Calculations on an In vacancy defect paired with a substitutional Mo impurity at the In site in bixbyite diindium trioxide in Ia-3 (charge +1, spin 1/2, on the In site with 6 O at a mean 2.18 Å and the In site with 6 O at a mean 2.19 Å, about C1 symmetry, nucleus: Mo with 6 O at 1.75 to 2.20 Å, part of the defect, 5.45 Å from the atom with the most spin) with r2SCAN on HSE06 geometries (remark: transition-metal guests' couplings missed their lab check; this charge is never the stable one) yield a ⁹⁵Mo Fermi-contact hyperfine constant of 0.03 MHz and an anisotropic ⁹⁵Mo hyperfine constant b (A∥ = a + 2b) of -0.03 MHz.
Calculations on gaseous W(CO)4(OH2) (name: aquatetracarbonyltungsten) with G0W0@ωB97X-D3(BJ)//ωB97X-D3(BJ) (remark: not checked against measurements) yield an ionization energy of occupied level 13, counted from the highest, degenerate levels grouped of 18.8 eV, an ionization energy of occupied level 14, counted from the highest, degenerate levels grouped of 21.8 eV, an ionization energy of occupied level 15, counted from the highest, degenerate levels grouped of 33.0 eV, an ionization energy of occupied level 16, counted from the highest, degenerate levels grouped of 34.0 eV and an ionization energy of occupied level 17, counted from the highest, degenerate levels grouped of 35.1 eV.
With PBEsol ΔSCF on r2SCAN geometries, we obtain for Bi on Si's site next to In on Si's site in diamond cubic Si in Fd-3m (charge 0, atom: Si with 3 Si at 2.33 Å and 1 In at 2.49 Å, 2.5 Å from the defect) (remark: such values missed their lab check; one k-point can split like atoms by about 0.3 eV; the frozen core may make Si's shifts 10 to 20% too large) a Si 2p XPS chemical shift relative to the defect-free host of -0.43 eV.
With harmonic transition-state theory on r2SCAN+rVV10//rev-vdW-DF2, we obtain for the reaction Ir(C2H4)2(Cp)* → Ir(C2H4)2* + (Cp)* on Ir(111) precovered with 1.2 (Cp) per nm² (1.61 nm² cell) (remark: the same calculation in rev-vdW-DF2 missed its lab check on clean surfaces' barriers; DFT didn't follow the whole path; may be too fast, as any rise to the separated fragments isn't counted) a log10 of the forward rate coefficient in s⁻¹ at 200 °C of 3.8, a log10 of the forward rate coefficient in s⁻¹ at 300 °C of 5.2 and a log10 of the forward rate coefficient in s⁻¹ at 400 °C of 6.2.